{"compound": "porous organosilicate glass (SiCOH) with two methyl groups to three Si (modelled as Si27C18O45H54)", "system": "one HF molecule, at one cell's bottleneck, centred 2.18 Å from the nearest atom of the undisturbed glass, closest contact H to H 2.25 Å", "method": "PBE0-D3(BJ) on r2SCAN+rVV10 geometries", "remark": "not checked against measurements; the glass is a bond-switching model; a lower path may be missing", "activation energy for permeation, from the gas phase to the top of the easiest path through the glass [eV]": -0.18, "percolation barrier for diffusion through the glass, measured from the deepest site [eV]": 0.29}
{"compound": "non-crystalline Si₄O₅N₂", "system": "one CO molecule, at one cell's bottleneck, in a ring of 8 Si, 3 N and 5 O atoms, centred 1.92 Å from the nearest atom of the undisturbed glass, closest contact C to O 2.34 Å", "method": "PBE0-D3(BJ) on r2SCAN+rVV10 geometries", "remark": "not checked against measurements; a learned potential made the glass; for the intact gas, which may also react with the glass", "activation energy for permeation, from the gas phase to the top of the easiest path through the glass [eV]": 0.98, "percolation barrier for diffusion through the glass, measured from the deepest site [eV]": 1.12}
{"compound": "amorphous HfSiO4", "system": "one triplet O2 molecule, at one cell's bottleneck, in a ring of 2 Hf, 6 Si and 8 O atoms, centred 1.45 Å from the nearest atom of the undisturbed glass, closest contact O to O 2.42 Å", "method": "r2SCAN+rVV10", "remark": "not checked against measurements; a learned potential made the glass; bonds of the glass change; the search can miss sites where the gas takes an electron or reacts", "activation energy for permeation, from the gas phase to the top of the easiest path through the glass [eV]": 0.74, "percolation barrier for diffusion through the glass, measured from the deepest site [eV]": 1.08, "zero-point energy (ZPE) correction to the energy barrier for permeation [eV]": 0.05}
{"compound": "amorphous C₉₆H₅₄ (a-C:H, [H] = 36 at.%)", "system": "one CO2 molecule", "method": "r2SCAN+rVV10", "remark": "not checked against measurements; the glass is a bond-switching model; for the intact gas, which may also react with the glass", "energy barrier for permeation from the gas phase to the highest saddle point on the most favourable path through the glass, median across 5 simulation cells [eV]": 1.83, "permeation activation energy EP including zero-point energy (highest point of the easiest path across the glass, gas-phase reference, 5-cell median) [eV]": 1.88, "migration barrier from the lowest-energy site to the highest saddle point on the most favorable path through the glass, median across 5 simulation cells [eV]": 1.90, "diffusion barrier including zero-point energy, from the lowest-energy site to the top of the easiest path through the glass (median over 5 cells) [eV]": 1.90}
{"compound": "methyl-terminated OSG (SiCOH) with Me/Si ≈ 0.33 (Si₃₀C₁₀O₅₅H₃₀ cell)", "system": "one NO molecule, at one cell's bottleneck, centred 1.66 Å from the nearest atom of the undisturbed glass, closest contact N to H 2.18 Å", "method": "r2SCAN on r2SCAN+rVV10 geometries", "remark": "not checked against measurements; the glass is a bond-switching model; the search can miss sites where the gas takes an electron or reacts; the barrier is only a lower bound for its path; the top is approximate, as no saddle converged", "activation energy for permeation, from the gas phase to the top of the easiest path through the glass [eV]": 0.48, "percolation barrier for diffusion through the glass, measured from the deepest site [eV]": 0.59}
{"compound": "non-crystalline TiO₂", "system": "one Ar atom, at one cell's bottleneck, in a ring of 5 Ti and 5 O atoms, centred 1.36 Å from the nearest atom of the undisturbed glass, closest contact Ar to O 2.40 Å", "method": "r2SCAN+rVV10", "remark": "not checked against measurements; a learned potential made the glass", "activation energy for permeation, from the gas phase to the top of the easiest path through the glass [eV]": 3.88, "percolation barrier for diffusion through the glass, measured from the deepest site [eV]": 2.75, "zero-point energy (ZPE) correction to the energy barrier for permeation [eV]": 0.03}
{"compound": "borosilicate glass with four B to 15 Si (modelled as Si30B8O72)", "system": "one H2 molecule, at one cell's bottleneck, in a ring of 8 Si and 8 O atoms, centred 2.09 Å from the nearest atom of the undisturbed glass, closest contact H to O 2.41 Å", "method": "r2SCAN+rVV10", "remark": "not checked against measurements; the glass is a bond-switching model", "activation energy for permeation, from the gas phase to the top of the easiest path through the glass [eV]": 0.26, "percolation barrier for diffusion through the glass, measured from the deepest site [eV]": 0.39, "zero-point energy (ZPE) correction to the energy barrier for permeation [eV]": 0.10}
{"compound": "amorphous hydrogenated silicon carbonitride (a-SiCN:H) containing 21 at.% hydrogen (Si₄₆N₃₂C₂₆H₂₈ model)", "system": "one NH3 molecule", "method": "r2SCAN on r2SCAN+rVV10 geometries", "remark": "not checked against measurements; the glass is a bond-switching model; for the intact gas, which may also react with the glass; in some cells one of the path's saddles is unconfirmed, so the barrier may be too low, or a lower path may be missing, or counted from a lower form of the glass", "energy barrier for permeation from the gas phase to the highest saddle point on the most favourable path through the glass, median across 5 simulation cells [eV]": 2.13, "migration barrier from the lowest-energy site to the highest saddle point on the most favorable path through the glass, median across 5 simulation cells [eV]": 2.45}
{"compound": "organosilicate glass (SiCOH) with 25% of its bridges as Si-CH₂-Si (Si₃₂C₁₆O₄₈H₃₂ model)", "system": "one NO molecule, at one cell's bottleneck, centred 1.82 Å from the nearest atom of the undisturbed glass, closest contact O to H 2.21 Å", "method": "r2SCAN on r2SCAN+rVV10 geometries", "remark": "not checked against measurements; the glass is a bond-switching model; the search can miss sites where the gas takes an electron or reacts", "activation energy for permeation, from the gas phase to the top of the easiest path through the glass [eV]": 0.25, "percolation barrier for diffusion through the glass, measured from the deepest site [eV]": 0.36}
{"compound": "amorphous Si₄₀O₄₀N₁₈C₁₀H₁₄ cell representing SiOCN with 11 at.% H", "system": "one H2O molecule, at one cell's bottleneck, in a ring of 10 Si, 3 C, 2 N and 5 O atoms, centred 2.29 Å from the nearest atom of the undisturbed glass, closest contact H to O 1.59 Å", "method": "r2SCAN on r2SCAN+rVV10 geometries", "remark": "not checked against measurements; the glass is a bond-switching model; for the intact gas, which may also react with the glass", "activation energy for permeation, from the gas phase to the top of the easiest path through the glass [eV]": 0.31, "percolation barrier for diffusion through the glass, measured from the deepest site [eV]": 0.88}
{"compound": "non-crystalline Nb₂O₅", "system": "one H2 molecule, at one cell's bottleneck, in a ring of 6 Nb and 6 O atoms, centred 1.95 Å from the nearest atom of the undisturbed glass, closest contact H to O 1.93 Å", "method": "PBE0-D3(BJ) on r2SCAN+rVV10 geometries", "remark": "not checked against measurements; a learned potential made the glass", "activation energy for permeation, from the gas phase to the top of the easiest path through the glass [eV]": 0.69, "percolation barrier for diffusion through the glass, measured from the deepest site [eV]": 0.90}
{"compound": "BPSG with an atomic ratio B:P:Si = 3:2:14 (modeled as Si₂₈B₆P₄O₇₅)", "system": "one CO2 molecule, at one cell's bottleneck, in a ring of 6 Si, 2 B and 8 O atoms, centred 2.46 Å from the nearest atom of the undisturbed glass, closest contact O to O 2.51 Å", "method": "PBE0-D3(BJ) on r2SCAN+rVV10 geometries", "remark": "not checked against measurements; the glass is a bond-switching model", "activation energy for permeation, from the gas phase to the top of the easiest path through the glass [eV]": 0.98, "percolation barrier for diffusion through the glass, measured from the deepest site [eV]": 1.36}
{"compound": "Si₄₂C₁₀O₆₄ model of amorphous silicon oxycarbide containing 9 at.% carbon and no hydrogen", "system": "one Xe atom, at one cell's bottleneck, in a ring of 6 Si, 1 C and 5 O atoms, centred 1.78 Å from the nearest atom of the undisturbed glass, closest contact Xe to O 2.57 Å", "method": "rev-vdW-DF2 on r2SCAN+rVV10 geometries", "remark": "not checked against measurements; the glass is a bond-switching model", "activation energy for permeation, from the gas phase to the top of the easiest path through the glass [eV]": 5.63, "percolation barrier for diffusion through the glass, measured from the deepest site [eV]": 6.03}
{"compound": "phosphorus-doped oxide (PSG) with 1 P per 8 Si (Si₃₂P₄O₇₄ cell)", "system": "one HF molecule, at one cell's bottleneck, in a ring of 6 Si, 2 P and 8 O atoms, centred 2.18 Å from the nearest atom of the undisturbed glass, closest contact H to O 1.66 Å", "method": "rev-vdW-DF2 on r2SCAN+rVV10 geometries", "remark": "not checked against measurements; the glass is a bond-switching model", "activation energy for permeation, from the gas phase to the top of the easiest path through the glass [eV]": 0.17, "percolation barrier for diffusion through the glass, measured from the deepest site [eV]": 0.73}
{"compound": "amorphous Al2O3", "system": "one H2O molecule, at one cell's bottleneck, centred 1.7 Å from the nearest atom of the undisturbed glass, closest contact H to O 1.87 Å", "method": "PBE0-D3(BJ) on r2SCAN+rVV10 geometries", "remark": "not checked against measurements; a learned potential made the glass; for the intact gas, which may also react with the glass; the gas reacts beyond the saddle; a lower path may be missing", "activation energy for permeation, from the gas phase to the top of the easiest path through the glass [eV]": 2.04, "percolation barrier for diffusion through the glass, measured from the deepest site [eV]": 3.22}
{"compound": "non-crystalline SiO₂", "system": "one CH4 molecule, at one cell's bottleneck, in a ring of 7 Si and 7 O atoms, centred 2.26 Å from the nearest atom of the undisturbed glass, closest contact H to O 2.13 Å", "method": "r2SCAN on r2SCAN+rVV10 geometries", "remark": "not checked against measurements; a learned potential made the glass", "activation energy for permeation, from the gas phase to the top of the easiest path through the glass [eV]": 1.72, "percolation barrier for diffusion through the glass, measured from the deepest site [eV]": 1.71}